When electrons in YScIn2O6 in R3 is calculated with r2SCAN + SOC, the S (600 K, doping 1e+18 cm⁻³) is -466 μV K⁻¹, the S (600 K, doping 1e+19 cm⁻³) is -271 μV K⁻¹ and the S (600 K, doping 1e+20 cm⁻³) is -105 μV K⁻¹. When holes in Ca₂Ag₃TaO₆ in C2/m, no. 12 is calculated with r2SCAN + SOC, the S (600 K, doping 1e+18 cm⁻³) is 842 μV K⁻¹, the S (600 K, doping 1e+19 cm⁻³) is 644 μV K⁻¹, the S (600 K, doping 1e+20 cm⁻³) is 445 μV K⁻¹ and the S (600 K, doping 1e+21 cm⁻³) is 246 μV K⁻¹. When holes in monoclinic yttrium oxyhydroxide is calculated with HSE06 + SOC, the S (600 K, doping 1e+18 cm⁻³) is 685 μV K⁻¹, the S (600 K, doping 1e+19 cm⁻³) is 487 μV K⁻¹, the S (600 K, doping 1e+20 cm⁻³) is 291 μV K⁻¹ and the S (600 K, doping 1e+21 cm⁻³) is 116 μV K⁻¹. We ran r2SCAN + SOC on conduction-band electrons in Pt₅InP in P4/mmm, no. 123 (remark: The undoped crystal's own electrons and holes change the coefficient by 10 μV/K or more up to 10²¹ per cm³ at 300 K, up to 10²¹ at 600 K and up to 10²¹ at 900 K, and the second set's often at heavier doping and lower temperature too. Those values hang on the overlap, and on giving electrons and holes the same relaxation time. r2SCAN can close a real gap. HSE06 gives these bands no gap) and found that its S (600 K, doping 1e+18 cm⁻³) is -3 μV K⁻¹, its S (600 K, doping 1e+19 cm⁻³) is -3 μV K⁻¹, its S (600 K, doping 1e+20 cm⁻³) is -3 μV K⁻¹ and its S (600 K, doping 1e+21 cm⁻³) is -11 μV K⁻¹. When holes in Sr4SnTe5 in I4/mmm is calculated with r2SCAN + SOC (remark: The undoped crystal's own electrons and holes change the coefficient by 10 μV/K or more up to 10¹⁸ per cm³ at 900 K, and the second set's often at heavier doping and lower temperature too. Those values hang on the gap, and on giving electrons and holes the same relaxation time. r2SCAN usually makes a gap too narrow. HSE06 gives these bands a gap of 1.08 eV), the S (600 K, doping 1e+18 cm⁻³) is 463 μV K⁻¹, the S (600 K, doping 1e+19 cm⁻³) is 266 μV K⁻¹, the S (600 K, doping 1e+20 cm⁻³) is 101 μV K⁻¹ and the S (600 K, doping 1e+21 cm⁻³) is 57 μV K⁻¹. We ran HSE06 + SOC on conduction-band electrons in CdC₂H₃PO₃·H₂O in Pmn2₁, no. 31 and found that its S (600 K, doping 1e+18 cm⁻³) is -642 μV K⁻¹, its S (600 K, doping 1e+19 cm⁻³) is -445 μV K⁻¹, its S (600 K, doping 1e+20 cm⁻³) is -260 μV K⁻¹ and its S (600 K, doping 1e+21 cm⁻³) is -122 μV K⁻¹. When holes in La₃TiAs₅ in P6₃/mcm, no. 193 is calculated with HSE06 + SOC, the S (600 K, doping 1e+18 cm⁻³) is 18 μV K⁻¹, the S (600 K, doping 1e+19 cm⁻³) is 18 μV K⁻¹, the S (600 K, doping 1e+20 cm⁻³) is 18 μV K⁻¹ and the S (600 K, doping 1e+21 cm⁻³) is 13 μV K⁻¹. When holes in SrCdGe in Pnma, no. 62 is calculated with HSE06 + SOC, the S (600 K, doping 1e+18 cm⁻³) is -40 μV K⁻¹, the S (600 K, doping 1e+19 cm⁻³) is -37 μV K⁻¹, the S (600 K, doping 1e+20 cm⁻³) is -5 μV K⁻¹ and the S (600 K, doping 1e+21 cm⁻³) is 39 μV K⁻¹. We ran r2SCAN + SOC on holes in NaScGe₂O₆ pyroxene and found that its S (600 K, doping 1e+18 cm⁻³) is 804 μV K⁻¹, its S (600 K, doping 1e+19 cm⁻³) is 605 μV K⁻¹, its S (600 K, doping 1e+20 cm⁻³) is 408 μV K⁻¹ and its S (600 K, doping 1e+21 cm⁻³) is 216 μV K⁻¹. We ran r2SCAN + SOC on holes in CaAs in P6̄2m, no. 189 (remark: The undoped crystal's own electrons and holes change the coefficient by 10 μV/K or more up to 10¹⁹ per cm³ at 300 K, up to 10²⁰ at 600 K and up to 10²⁰ at 900 K, and the second set's often at heavier doping and lower temperature too. Those values, of which some even have their sign reversed, hang on the gap, and on giving electrons and holes the same relaxation time. r2SCAN can close a real gap. HSE06 gives these bands a gap of 0.27 eV) and found that its S (600 K, doping 1e+18 cm⁻³) is -141 μV K⁻¹, its S (600 K, doping 1e+19 cm⁻³) is -119 μV K⁻¹, its S (600 K, doping 1e+20 cm⁻³) is 82 μV K⁻¹ and its S (600 K, doping 1e+21 cm⁻³) is 57 μV K⁻¹. When holes in strontium hexafluorogermanate in R3̄, no. 148 is calculated with r2SCAN + SOC (remark: The holes are so heavy that they may hop rather than move in bands, which the calculation assumes), the S (600 K, doping 1e+18 cm⁻³) is 901 μV K⁻¹, the S (600 K, doping 1e+19 cm⁻³) is 703 μV K⁻¹, the S (600 K, doping 1e+20 cm⁻³) is 504 μV K⁻¹ and the S (600 K, doping 1e+21 cm⁻³) is 306 μV K⁻¹. When holes in BeZnGe₂As₄ in I4̄, no. 82 is calculated with r2SCAN + SOC (remark: The undoped crystal's own electrons and holes change the coefficient by 10 μV/K or more up to 10¹⁸ per cm³ at 900 K, and the second set's often at heavier doping and lower temperature too. Those values hang on the gap, and on giving electrons and holes the same relaxation time. r2SCAN usually makes a gap too narrow. HSE06 gives these bands a gap of 1.20 eV), the S (600 K, doping 1e+18 cm⁻³) is 549 μV K⁻¹, the S (600 K, doping 1e+19 cm⁻³) is 354 μV K⁻¹, the S (600 K, doping 1e+20 cm⁻³) is 181 μV K⁻¹ and the S (600 K, doping 1e+21 cm⁻³) is 71 μV K⁻¹. When conduction-band electrons in ordered Ba₀.₅Sr₀.₅HfO₃ in I4̄2m, no. 121 is calculated with r2SCAN + SOC, the S (600 K, doping 1e+18 cm⁻³) is -600 μV K⁻¹, the S (600 K, doping 1e+19 cm⁻³) is -403 μV K⁻¹, the S (600 K, doping 1e+20 cm⁻³) is -219 μV K⁻¹ and the S (600 K, doping 1e+21 cm⁻³) is -88 μV K⁻¹. We ran r2SCAN + SOC on conduction-band electrons in chalcopyrite-ordered In₀.₅Ga₀.₅As (remark: The undoped crystal's own electrons and holes change the coefficient by 10 μV/K or more up to 10¹⁸ per cm³ at 900 K, and the second set's often at heavier doping and lower temperature too. Those values hang on the gap, and on giving electrons and holes the same relaxation time. r2SCAN usually makes a gap too narrow. HSE06 gives these bands a gap of 0.80 eV) and found that its S (600 K, doping 1e+18 cm⁻³) is -181 μV K⁻¹ and its S (600 K, doping 1e+19 cm⁻³) is -70 μV K⁻¹. We ran r2SCAN + SOC on holes in C₄H₁₀CuIN₂ in C2/m, no. 12 and found that its S (600 K, doping 1e+18 cm⁻³) is 720 μV K⁻¹, its S (600 K, doping 1e+19 cm⁻³) is 522 μV K⁻¹, its S (600 K, doping 1e+20 cm⁻³) is 323 μV K⁻¹ and its S (600 K, doping 1e+21 cm⁻³) is 117 μV K⁻¹. When holes in Ba3SrTa2O9 in P63/mmc is calculated with r2SCAN + SOC, the S (600 K, doping 1e+18 cm⁻³) is 728 μV K⁻¹, the S (600 K, doping 1e+19 cm⁻³) is 529 μV K⁻¹, the S (600 K, doping 1e+20 cm⁻³) is 332 μV K⁻¹ and the S (600 K, doping 1e+21 cm⁻³) is 149 μV K⁻¹.